According to hybrid DFT (HSE06), the Ba_Hf–V_O complex in monoclinic HfO₂ (charge -3, spin 1/2, on the O site with 3 Hf at a mean 2.08 Å, about C1 symmetry, nucleus: O with 3 Hf at 2.06 to 2.11 Å, 3.69 Å from the atom with the most spin) has a net p-electron spin within the atom's projector augmented-wave sphere of 0.018 electrons.
At the DFT (r2SCAN) level, a Zn atom (bonded to 4 O; 3.58 Å from the defect) at an O vacancy holding one H (charge -1; as H on metal; the missing O was bonded to 2 In and 1 Zn; nearest metals In at 1.7 Å, Zn at 1.8 Å, In at 2.6 Å, Zn at 2.8 Å and In at 3.0 Å) in amorphous InZnO_x (In/Zn = 1/5) (remark: such values missed their lab check; a learned potential made the glass; it may ionize in a larger cell; metals trap two of the electrons, and in HSE06 such forms are almost never as stable as charge +1) shows a C_Q (e²qQ/h) of ⁶⁷Zn of 8.9 MHz and a ηQ of 0.59.
At the r2SCAN on r2SCAN+rVV10 geometries level, an unsupported 6-cation-layer (100) slab cleaved from ferroelectric o-ZrO₂ (Pca21) (polar along c, 1×2 lateral cell, bare faces, La–F co-doping (1 La for Zr, 1 F for O) per 51 Å², at the outermost cation layer) (remark: the same calculation in r2SCAN+rVV10 missed its lab check; the doped film is only metastable) shows an energy of segregation from the slab's innermost layers (negative when energetically favourable) of -2.054 eV per La.
At the rev-vdW-DF2 level, H₂O adsorbed on the MeCp-precovered Rh(211) surface (1.7 MeCp/nm²) (lateral cell area: 1.78 nm²) (remark: the layer rearranges into a lower form than its reference) shows a shortest interfacial O–Rh bond, adsorbate O to surface Rh of 2.35 Å and a d_max(O-H) within the adsorbate of 0.99 Å.
According to RPBE//rev-vdW-DF2, SiH₃SiH₂ on CH₃O-covered, Si-terminated NbSi₂(101̄2) (CH₃O coverage 7.8 nm⁻²) (lateral cell area: 1.53 nm²) (remark: the same calculation in rev-vdW-DF2 missed its lab check on clean surfaces; the surface itself rearranges; an adsorbed state may be short-lived) has an E_f (vs. SiH₄(g), H₂(g)) of 1.95 eV.
According to RPBE + transition-state theory with a kT/h prefactor, an O vacancy near the interface of SiO2 on Si0.75Ge0.25(001) strained to Si (5.7 Å into the amorphous SiO2 from interface 1, total charge 0, reaction: Si-Si + NH3 → Si-NH2 + H-Si) (remark: one path at one site in one model; an end point may not be fully relaxed; may include a change elsewhere in the stack; not checked against measurements) has a common logarithm of the forward rate coefficient in s⁻¹, with zero-point correction, at 125 °C of -10.2, a common logarithm of the forward rate coefficient in s⁻¹, with zero-point correction, at 400 °C of -0.5, a log10 of the backward rate constant in s⁻¹, including ZPE correction, at 125 °C of -14.1 and a log10 of the backward rate constant in s⁻¹, including ZPE correction, at 400 °C of -2.8.
According to r2SCAN+rVV10, the reaction Ga-O + H2 → Ga-H + H-O of one molecule with one Ga-O bond in glassy Ga₂O₃ (one typical site with d(Ga–O) = 1.87 Å, CN(attacked Ga) = 4 O, CN(leaving O) = 3 Ga, ∠Ga–O–Ga = 111° and 121° to this bond, evaluated in the reactant complex) (remark: a learned potential made the glass; other bonds change too) has a q_Bader(attacked Ga) of 1.91 e, a q_Bader(leaving O) of -1.29 e, a QTAIM charge of the molecule's attacking H atom of 0.08 e and a Bader effective charge of the H atom that undergoes transfer of -0.10 e.
According to HSE06-D3(BJ)//r2SCAN+rVV10, the reaction Sc(NH2)* + F* + NH3(g) → Sc(NH2)2* + HF(g) at a top Sc atom (originally bonded to 5 F) on ScF₃(100) (5-fold-coordinated site) (A = 1.62 nm² per surface cell) (remark: not checked against measurements; includes a rearrangement of the surface) has a reaction energy of ligand uptake of 1.17 eV.
According to one-shot HSE06 on r2SCAN+rVV10 orbitals and geometries, a free-standing wurtzite (P6_3mc) AlN(101̄0) slab with 6 cation layers (unterminated 3×2 slab cell, 92 Å², 1 In replacing Al, dopants in the middle of the slab) (remark: not checked against measurements; the k-mesh can miss a band edge) has a higher of the two faces' vacuum levels minus the valence band edge energy of 6.46 eV, an ionization energy of the surface with the lower vacuum level of 6.42 eV, an EA (higher-vacuum-level surface) of 2.51 eV, an EEA on the low-vacuum-level side of the slab of 2.48 eV and a theoretical bandgap (counting any surface states) of 3.95 eV.
At the DFT (r2SCAN) level, the 13 non-hydroxyl O atoms (those within 4 Å of the defect) at interstitial H (charge +1; as a hydroxyl; nearest metals Ga at 2.5 Å, Zn at 2.6 Å, In at 3.0 Å, Zn at 3.0 Å and Zn at 3.1 Å) in amorphous phase of In-Ga-Zn-O with 1:3:6 cation stoichiometry (remark: not checked against measurements; a learned potential made the glass; without the cell's charged background, about 0.2 eV higher per unit of positive charge) shows a mean O 1s ΔBE (initial state, same atoms, defective minus defect-free) of 0.14 eV.
At the r2SCAN ΔSCF level, a Ga atom (neighbours O at 1.80, 1.85 and 1.86 Å; H at 1.68 Å; nearest metal Ga at 3.08 Å; 1.68 Å from the defect) at an O vacancy holding two H (charge 0; as two H on metals; the missing O was bonded to 3 Ga; nearest metals Ga at 1.9 Å, Ga at 2.0 Å, Ga at 2.1 Å, Ga at 3.7 Å and Ga at 3.9 Å) in amorphous InGaO_x (In/Ga = 1/5) (remark: not checked against measurements; a learned potential made the glass) shows a Ga 2p core-level binding energy shift relative to the Ga average in the defect-free film of 0.27 eV.
According to LAK on r2SCAN geometries, an O atom (bonded to 1 In, 1 Ga and 1 Zn at 1.81 to 2.25 Å) in amorphous phase of In-Ga-Zn-O with 1:2:1 cation stoichiometry (defect-free, melt-quenched sample 7) (remark: such values missed their lab check; a learned potential made the glass) has a ¹⁷O quadrupole coupling C_Q (eQV_zz/h) of 5.39 MHz.
According to HSE06 on r2SCAN geometries, an O atom (bonded to 2 In and 1 Zn; to 3 In and 1 Zn without the defect; 2.87 Å from the defect) at an O vacancy holding two H (charge +2; as one H on metal and a hydroxyl; the missing O was bonded to 1 In and 2 Zn; nearest metals Zn at 1.9 Å, Zn at 2.0 Å, In at 2.2 Å, Zn at 2.7 Å and Zn at 3.1 Å) in amorphous phase of In-Ga-Zn-O with 5:1:6 cation stoichiometry (remark: such values missed their lab check; a learned potential made the glass) has a ¹⁷O quadrupole coupling C_Q (eQV_zz/h) of 2.41 MHz.
According to rev-vdW-DF2, the reaction CH3* → CH2* + H* on Si-terminated MnP-type RhSi(011) (axes b < a < c) precovered with 8.8 CH3 per nm² (lateral cell area: 1.58 nm²) (remark: this method missed its lab check on clean surfaces' barriers; the layer has a lower arrangement that the search missed; counts from the reactant's rearranged layer; the search may have missed a lower arrangement of the layer) has a transition-state destabilization relative to the clean surface, both energies referenced to the gas (positive = less stable) of 0.72 eV.
At the G0W0@ωB97X-D3(BJ)//ωB97X-D3(BJ) level, gaseous BF3(OMe2) (name: (dimethyl ether)trifluoroboron) shows a binding energy of occupied level 1, counted from the highest, with levels of like energy grouped of 12.6 eV, a binding energy of occupied level 2, counted from the highest, with levels of like energy grouped of 14.0 eV, a binding energy of occupied level 3, counted from the highest, with levels of like energy grouped of 14.4 eV, a binding energy of occupied level 4, counted from the highest, with levels of like energy grouped of 15.2 eV, a binding energy of occupied level 5, counted from the highest, with levels of like energy grouped of 15.3 eV and a binding energy of occupied level 6, counted from the highest, with levels of like energy grouped of 15.7 eV.
According to rev-vdW-DF2, Nb_Pt in PtSi(011) (Si-terminated, site depth 1.0 Å) (unit cell with b < a < c) has a Nb height above the topmost atoms of the clean surface of -0.54 Å, a Nb off-centering distance of 0.44 Å, a shortest Nb–Si distance of 2.50 Å, a shortest Nb–Pt distance of 2.89 Å, a net Bader charge of Nb of 0.90 e and a maximum atomic displacement d_max in the host of 0.21 Å.
According to RPBE, ZrN [No. 225] (uniaxial strain ⊥ (111), zero transverse strain) has a true tensile stress at 1.2% strain of 4.59 GPa, a true tensile stress at 3% strain of 11.1 GPa, a true tensile stress at 6% strain of 20.8 GPa, a true tensile stress at 9% strain of 29.5 GPa, a true tensile stress at 12% strain of 37.2 GPa and a true tensile stress at 15% strain of 43.9 GPa.
At the HSE06//r2SCAN+rVV10 level, the reaction 1/2 H2(g) → H(surface) on H-covered GaN(101̄0) at a coverage of 2.0 H atoms/nm², starting from the clean surface (A = 0.99 nm² per surface cell) (remark: not checked against measurements) shows a cumulative average reaction energy up to this coverage, starting from zero of -0.95 eV.
According to harmonic transition-state theory on RPBE//rev-vdW-DF2, the reaction Mo(N(CH3)2)4* → Mo(CH3NCH2)(N(CH3)2)3* + H* on Mo(321) precovered with 10.8 H per nm² (1.67 nm² cell) (remark: the barrier may be too low, as DFT didn't follow the whole path; may be too fast, as any rise to the separated fragments isn't counted) has a common logarithm of the reaction probability per surface collision from the gas phase at 300 °C, layer blocking not included of -19.4.
According to harmonic transition-state theory on optB88-vdW//rev-vdW-DF2, SiBr₂N(CH₃)₂* → SiBrN(CH₃)₂* + Br* on Si-terminated HfSi(210) (b < c < a) (remark: the same calculation in rev-vdW-DF2 missed its lab check on barriers; a bond is so stretched that an adsorbate may be little more than its pieces; no saddle was found on the path) has a lg(k_fwd/s⁻¹) at 200 °C of 12.9, a lg(k_fwd/s⁻¹) at 300 °C of 13.0 and a lg(k_fwd/s⁻¹) at 400 °C of 13.0.
According to ωB97X-D3(BJ), the gas-phase abstraction Cu(P(CH3)3)(acac) + H → Cu(CH3C(O)CHC(CH2)O)(P(CH3)3) + H2 (acac: acetylacetonate) has a distance between the C and H atoms of the reacting bond in the first reactant of 1.10 Å, a Mayer bond order (MBO) of the reactive C–H bond in the first reactant of 0.96, a Cu partial charge in the first reactant (Hirshfeld scheme) of 0.29 e and a reaction-centre C charge in the first reactant by Hirshfeld partitioning of -0.12 e.
According to hybrid DFT (HSE06), a Ge monovacancy in the vicinity of the Si₀.₅Ge₀.₅(001)/SiO₂ interface with Si₀.₅Ge₀.₅ epitaxially strained to Si (6.2 Å into the Si₀.₅Ge₀.₅ from interface 2, site bonded to 2 Ge + 2 Si, EF at the Si₀.₅Ge₀.₅ VBM, vs. Ge) (remark: one site in one model; not checked against measurements) has a formation energy for a defect charge of 0 of 3.31 eV.
At the r2SCAN+rVV10 level, a gain peak (mostly the antisymmetric C-H stretch of CH3 bonded to Si) in the infrared difference spectrum (after less before, reacting groups only, field normal to the surface, 20 cm-1 line width) of the step SiHMe3 → SiMe3* + H* on clean (111) surface of iridium (A_cell = 1.0 nm²) (remark: not checked against measurements; the product may have lower forms) shows an IR intensity gain per cell, expressed as a single line of equal peak height of 25 km/mol.
According to r2SCAN+rVV10//rev-vdW-DF2, the reaction HCO* → CH* + O* on Al-terminated D023-ZrAl₃(110) (remark: the same calculation in rev-vdW-DF2 missed its lab check) has a forward activation barrier from the adsorbed reactant of 0.21 eV.